TaTi2NaO6 [R-3] by SevenNet-0 (machine-learned potential) -> volume per atom 12 Å^3/atom
W14TaTi [Cmmm], neutral He at an interstitial site (He_i), calculated in a cell of 32 atoms by r2SCAN meta-GGA -> average DOS within approximately ±0.4 eV of the Fermi level 0.369 states/eV per atom
LiLuF4 [I41/a], (101) surface, 9.2 Å film by DFT-LDA (remark: doubtful: it includes the strain energy of another functional's geometry) -> surface formation energy 1.2 J/m^2
AlCu2Pt4Ru [P4/mmm], neutral Al on the Cu site (AlCu) (next to 4 Al and 8 Pt), pure-element reservoirs, 32-atom supercell by MACE-MPA-0 (machine-learned potential) -> E_form -1.8 eV
AlPd6La2(10-11) surface [R-3m], 9.6 Å thin film by DFT-LDA (remark: doubtful: it includes the strain energy of another functional's geometry) -> surface formation energy 1.4 J/m^2
RhIrW(010) surface [P2_1/m], 8.7 Å thin film by r2SCAN meta-GGA -> average nearest-neighbor distance 2.608 Å, vertical distance between the film's topmost and bottommost nuclei 6.482 Å, minimum nearest-neighbour distance 2.590 Å
CoIrSc2 [Fm-3m] by DFT-LDA (remark: doubtful: it includes the strain energy of another functional's geometry) -> formation energy from the elements -0.7 eV per atom
Ni2CoW3Ti6 [Cmmm] by GGA-PBEsol -> theoretical VBM–CBM gap 0.0 eV
ordered Ga1.5Al0.5NP [R3m] by GGA-PBEsol -> average DOS within approximately ±0.2 eV of the Fermi level 0.083 states/eV per atom
K6AsBi [P-6m2], (11-20) surface, 8.9 Å film by r2SCAN meta-GGA (remark: doubtful: the gap is so narrow that the bands may be crossed or inverted) -> theoretical direct band gap 0.060 eV
GaZn3Ca2Ge4 [P-4m2], neutral Zn on the Ge site (ZnGe) (site 3 of 3), pure-element reservoirs, 30-atom supercell by r2SCAN meta-GGA -> E_form 0.3 eV
CuPd2Fe [P4/mmm] by GGA-PBEsol -> volume per atom 13 Å^3/atom
Pt9CrSc2 [P4/mmm], Mn on the Sc site (MnSc), 1 in every 4 substituted by r2SCAN+rVV10 (remark: doubtful: it includes the strain energy of another functional's geometry) -> ΔE_sub 2.4 eV
Cu2Sr2O3 [C2/m] by GGA-PBEsol -> volume per atom 18 Å^3/atom
SrAg2Zn [R3m], (11-20) surface, 6.8 Å film by HSE06 hybrid DFT (remark: doubtful: the cells may differ in a second way, such as a distortion that only some of them made, so their differences needn't come from the stated change) -> average DOS within approximately ±0.2 eV of the Fermi level 0.430 states/eV per atom
CdPb2SSe2(110) surface [I4mm], 11.9 Å thin film by HSE06 hybrid DFT -> E_vac − E_VBM 4.8 eV
CdSiSb2 [I-42d] by mBEEF -> mh* (harmonic average over directions) 0.092 m_0
Ba2CaLa3Ge3Sn3 [C2] by r2SCAN meta-GGA -> formation energy from the elements -0.7 eV per atom
KICl2 (potassium dichloroiodate(I)) [P6_3/mmc], Ba on the K site (BaK), 1 in every 8 substituted by GGA-PBEsol -> theoretical largest gap near EF 1.746 eV, theoretical E_LUMO − E_HOMO 0.000 eV
ordered Mo0.5W0.5Te2 [Pmn2_1] by r2SCAN+SOC (remark: doubtful: it includes the strain energy of another functional's geometry) -> formation energy from the elements -0.2 eV per atom
TlHF2 [C2/m] by GGA-PBEsol -> lattice constant a 7.330 Å, b lattice parameter 4.244 Å, lattice parameter c 5.485 Å, theoretical density 5.285 g cm⁻³, average nearest-neighbor distance 1.554 Å, average distance from Tl to its 6 nearest neighbors 2.776 Å
AlWBa2O6 [Fm-3m], Ga on the Al site (GaAl), 1 in every 4 substituted by optB88-vdW -> average DOS within approximately ±0.4 eV of the Fermi level 0.476 states/eV per atom
AlNiSc [P31m] by r2SCAN meta-GGA -> average DOS within approximately ±0.4 eV of the Fermi level 0.674 states/eV per atom
D022 tantalum trialuminide, Pd on the Ta site (PdTa), 1 in every 9 substituted by r2SCAN meta-GGA -> lattice constant a 3.847 Å, lattice parameter c 8.445 Å, average distance from the dopant site to its 12 nearest neighbors 2.804 Å, atomic volume change ΔΩ/Ω0 -0.089 %
Zn5Co6Hf, (010) film, ~12 Å thick ({110} of the parent cubic lattice), outermost Zn replaced by Li by GGA-PBEsol -> work function Φ 3.1 eV
Ga3P2As [C2/m], neutral P monovacancy (VP) (next to 1 As and 3 Ga), calculated in a cell of 36 atoms by r2SCAN meta-GGA -> mean outward NN displacement Δr around the defect -0.159 Å, max. displacement of host atoms 0.498 Å
Ru4Cr3V [Im-3m] by SevenNet-l3i5 (machine-learned potential) -> bulk modulus B0 229 GPa
Al4Ga2AuLa [P4/mmm], Cd on the Ga site (CdGa), 1 in every 8 substituted by r2SCAN meta-GGA -> lattice constant a 4.363 Å, lattice parameter c 8.229 Å, average distance from the dopant site to its 5 nearest neighbors 2.629 Å, atomic volume change ΔΩ/Ω0 0.980 %
Al5CoRh4(101) surface [P4/mmm], 11.6 Å thin film by BLYP -> largest on-site spin moment 0.165 μB
L12 Rh3Ta by r2SCAN+SOC -> average DOS within approximately ±0.2 eV of the Fermi level 0.485 states/eV per atom, mean magnitude of the group velocity on the Fermi surface 5.554 10⁵ m/s
Al2SeS2 [Cc] by PBE0-1/3 (remark: doubtful: it includes the strain energy of another functional's geometry) -> E_mix (ref. Al2S3 and Al2Se3, both Imm2) 4.749 meV per atom
Bi2HgSn2(001) surface [P-1], 11.5 Å thin film by DFT-LDA -> work function Φ 4.4 eV